Within transition-state theory on optB88-vdW//r²SCAN+rVV10 (no better than guessing on published processes), the initial uptake of MoO2Cl2 after the inhibitor (dimethylamino)trimethylsilane (100 Pa; a full layer wherever it stays) on pair of bare W(110) and, as its reference, amorphous HfO₂ with 6.7 OH/nm² (gas-phase precursor at a pressure of 10 Pa) (remark: r2SCAN+rVV10 missed its lab check on sticking probabilities; first steps on ideal surfaces, not a film's selectivity; one patch of a glass that a learned potential made; this approach missed its lab check on selectivity; uptake on W(110) may be too high) is found to have a log10 of the uptake rate on W(110) over that on HfO2 (250 °C) of 2.3.